[r2SCAN] L12 ZrPt3 [Pm-3m, No. 221]: width of the hyperbolic range of photon energy = 0.00 eV, chroma C* = 4, lightness L* = 80, redness a* = 3, yellowness b* = -3, least plasma energy over polarisations = 2.35 eV
[the learned potential PET-MAD, at its own relaxed structure and not DFT's] delafossite AgTaN2: volume in a learned potential, at its own relaxed structure = 13.46 Å³ per atom, formation energy in a learned potential, at its own relaxed structures = -0.597 eV per atom, energy above rivals in a learned potential, at its own relaxed structures = 251 meV per atom
[r2SCAN] Na2HgSiS4 [I-4, No. 82]: formation energy = -0.93 eV per atom
[PBEsol] Ba8Pt3As [P-3m1]: volume = 45.0 Å³ per atom
[HSE06] BeAl2C2 [P63/mmc, No. 194]: calculated least direct gap = 2.35 eV
[r2SCAN] Sr5Au2O8 [I4/mmm, No. 139]: density = 7.06 g/cm³, energy above competing phases = -32 meV/atom, cohesive energy = 4.77 eV/atom
[r²SCAN+D4, averaged at 300 K] BiI2Cl [C2/m, No. 12]: mean hole mass = 1.65 mₑ
[PBEsol] Ba3BiN [Pm-3m, No. 221]: calculated band gap = 0.00 eV